According to r²SCAN on HSE06 geometries, the Ge_{Si} defect in sinoite (Si2N2O) (charge -1, spin 1/2, about C1 symmetry, nucleus: N with 2 Si at 1.69 to 1.70 Å and 1 Ge at 1.89 Å, 1.89 Å from the atom with the most spin) (remark: this charge is never the stable one) has a quadrupole coupling eQVzz/h of ¹⁴N of -2.29 MHz and a net spin on the atom (in its Voronoi cell) of 0.046 electrons.

According to r²SCAN on HSE06 geometries, C_{Si}–V_{Si} in beta-Si3N4 (charge 0, spin 1, about C1 symmetry, nucleus: N with 2 Si at 1.63 to 1.64 Å, 2.97 Å from the atom with the most spin) (remark: the ground state is unsure) has a quadrupole coupling eQVzz/h of ¹⁴N of -1.02 MHz and a net spin on the atom (in its Voronoi cell) of 0.117 electrons.

At the r²SCAN on HSE06 geometries level, O_{N}–V_{Ga} in α-GaN (charge -1, spin 1/2, about C1 symmetry, nucleus: N with 4 Ga at 1.95 to 1.96 Å, 2.98 Å from the atom with the most spin) shows a quadrupole coupling eQVzz/h of ¹⁴N of 0.09 MHz and a net spin on the atom (in its Voronoi cell) of 0.040 electrons.

According to r²SCAN on HSE06 geometries, V_{B}–V_{N} in zinc-blende BN (charge -1, spin 1/2, about Cs symmetry, nucleus: N with 3 B at 1.51 to 1.52 Å, with the most spin) has a quadrupole coupling eQVzz/h of ¹⁴N of 1.85 MHz and a net spin on the atom (in its Voronoi cell) of 0.572 electrons.

At the r²SCAN on HSE06 geometries level, the N_{O} defect in wurtzite ZnO (charge +2, spin 1/2, about Cs symmetry, nucleus: N with 1 O at 1.36 Å and 3 Zn at 1.93 to 2.13 Å, part of the defect and with the most spin) (remark: this charge is never the stable one) shows a quadrupole coupling eQVzz/h of ¹⁴N of -5.23 MHz and a net spin on the atom (in its Voronoi cell) of 0.495 electrons.

At the r²SCAN on HSE06 geometries level, the N_{Al} defect in w-AlN (charge +3, spin 1/2, about Cs symmetry, nucleus: N with 3 N at 1.31 to 1.38 Å, part of the defect, 2.82 Å from the atom with the most spin) shows a quadrupole coupling eQVzz/h of ¹⁴N of -0.60 MHz and a net spin on the atom (in its Voronoi cell) of 0.011 electrons.

At the r²SCAN on HSE06 geometries level, H_{i}–N_{i} in monoclinic HfO2 (charge -1, spin 1/2, about C1 symmetry, nucleus: N with 1 H at 1.01 Å and 3 Hf at 2.21 to 2.32 Å, part of the defect and with the most spin) (remark: this charge is never the stable one; the sign means little, as η is near 1) shows a quadrupole coupling eQVzz/h of ¹⁴N of -2.92 MHz.

According to r²SCAN on HSE06 geometries, N_{O}–V_{Al} in α-Al2O3 (space group R-3c, rhombohedral) (charge -1, spin 1/2, about C1 symmetry, nucleus: N with 1 O at 1.42 Å and 2 Al at 2.00 to 2.01 Å, part of the defect and with the most spin) has a quadrupole coupling eQVzz/h of ¹⁴N of -7.49 MHz and a net spin on the atom (in its Voronoi cell) of 0.824 electrons.

According to r²SCAN on HSE06 geometries, N_{C}–O_{i} in 4H-SiC (4H polytype, charge 0, spin 1/2, on the quasi-cubic site of C, about Cs symmetry, nucleus: N with 4 Si at 1.81 to 1.95 Å, part of the defect, 1.95 Å from the atom with the most spin) (remark: this charge is never the stable one) has a quadrupole coupling eQVzz/h of ¹⁴N of -1.63 MHz and a net spin on the atom (in its Voronoi cell) of 0.060 electrons.

According to r²SCAN on HSE06 geometries, N_{O}–N_{O} in alpha-quartz SiO2 (charge -1, spin 1/2, about C1 symmetry, nucleus: N with 2 Si at 1.63 to 1.64 Å, part of the defect, 2.68 Å from the atom with the most spin) (remark: HSE06, which gave the structure, may spread the hole too far) has a quadrupole coupling eQVzz/h of ¹⁴N of -2.41 MHz and a net spin on the atom (in its Voronoi cell) of 0.371 electrons.

According to r²SCAN on HSE06 geometries, N_{O}–H_{i} in beta-Ga2O3 (charge +1, spin 1/2, on the O site with 3 Ga at a mean 1.87 Å, about C1 symmetry, nucleus: N with 3 Ga at 1.87 to 1.96 Å, part of the defect and with the most spin) (remark: this charge is never the stable one) has a quadrupole coupling eQVzz/h of ¹⁴N of 3.96 MHz and a net spin on the atom (in its Voronoi cell) of 0.868 electrons.

At the r²SCAN on HSE06 geometries level, the N_{O} defect in C-type Y2O3 (charge +2, spin 1/2, about C1 symmetry, nucleus: N with 1 O at 1.38 Å and 3 Y at 2.30 to 2.58 Å, part of the defect and with the most spin) shows a quadrupole coupling eQVzz/h of ¹⁴N of -7.54 MHz and a net spin on the atom (in its Voronoi cell) of 0.693 electrons.